{"formula": "monoclinic NbPd2Pt2", "sg": "No. 12", "xc": "r²SCAN", "mean Bader charge (Nb) [e]": 1.62, "mean Bader charge (Pd) [e]": -0.23, "mean Bader charge (Pt) [e]": -0.58}
{"formula": "orthorhombic InSnF5", "sg": "No. 71", "xc": "r²SCAN", "mean Bader charge (In) [e]": 2.21, "mean Bader charge (Sn) [e]": 1.72, "mean Bader charge (F) [e]": -0.79}
{"formula": "CsBa2SnS4", "sg": "Cmcm", "xc": "r2SCAN+rVV10", "mean Bader charge (Cs) [e]": 0.81, "mean Bader charge (Ba) [e]": 1.48, "mean Bader charge (Sn) [e]": 1.19, "mean Bader charge (S) [e]": -1.24}
{"formula": "Pd2Ag3", "sg": "P4/mmm", "xc": "r²SCAN", "mean Bader charge (Pd) [e]": -0.14, "mean Bader charge (Ag) [e]": 0.09}
{"formula": "tetragonal ScCuAg", "sg": "No. 123", "xc": "r²SCAN", "mean Bader charge (Sc) [e]": 1.56, "mean Bader charge (Cu) [e]": -0.67, "mean Bader charge (Ag) [e]": -0.89}
{"formula": "rhombohedral FrYbS2", "sg": "No. 166", "xc": "r2SCAN+rVV10", "mean Bader charge (Fr) [e]": 0.79, "mean Bader charge (Yb) [e]": 1.88, "mean Bader charge (S) [e]": -1.34}
{"formula": "SrY2S4", "sg": "Pnma", "xc": "r²SCAN", "mean Bader charge (Sr) [e]": 1.56, "mean Bader charge (Y) [e]": 2.04, "mean Bader charge (S) [e]": -1.41}
{"formula": "monoclinic Ba6Ag2AuI3", "sg": "No. 12", "xc": "r2SCAN+rVV10", "mean Bader charge (Ba) [e]": 1.22, "mean Bader charge (Ag) [e]": -1.47, "mean Bader charge (Au) [e]": -1.72, "mean Bader charge (I) [e]": -0.89}
{"formula": "tetragonal Sr2PdPt3Bi4", "sg": "No. 115", "xc": "r2SCAN+rVV10", "mean Bader charge (Sr) [e]": 1.45, "mean Bader charge (Pd) [e]": -0.57, "mean Bader charge (Pt) [e]": -1.09, "mean Bader charge (Bi) [e]": 0.24}
{"formula": "tetragonal PdPtZn6", "sg": "No. 123", "xc": "r²SCAN", "mean Bader charge (Pd) [e]": -0.62, "mean Bader charge (Pt) [e]": -1.07, "mean Bader charge (Zn) [e]": 0.28}
{"formula": "RbPt2Se3", "sg": "R-3m", "xc": "r2SCAN+rVV10", "mean Bader charge (Rb) [e]": 0.81, "mean Bader charge (Pt) [e]": 0.00, "mean Bader charge (Se) [e]": -0.27}
{"formula": "VMoB2", "sg": "Amm2", "xc": "r²SCAN", "mean Bader charge (V) [e]": 1.16, "mean Bader charge (Mo) [e]": 0.62, "mean Bader charge (B) [e]": -0.89}
{"formula": "hexagonal Na5AgAs2", "sg": "No. 194", "xc": "r2SCAN+rVV10", "mean Bader charge (Na) [e]": 0.79, "mean Bader charge (Ag) [e]": -0.57, "mean Bader charge (As) [e]": -1.70}
{"formula": "orthorhombic FrPa2F11", "sg": "No. 72", "xc": "r²SCAN", "mean Bader charge (Fr) [e]": 0.98, "mean Bader charge (Pa) [e]": 3.30, "mean Bader charge (F) [e]": -0.69}
{"formula": "tetragonal Zr2AlSb3", "sg": "No. 115", "xc": "r²SCAN", "mean Bader charge (Zr) [e]": 1.38, "mean Bader charge (Al) [e]": 0.58, "mean Bader charge (Sb) [e]": -1.12}
{"formula": "monoclinic TlPHS3", "sg": "No. 12", "xc": "r²SCAN", "mean Bader charge (Tl) [e]": 0.71, "mean Bader charge (P) [e]": 1.39, "mean Bader charge (H) [e]": 0.25, "mean Bader charge (S) [e]": -0.78}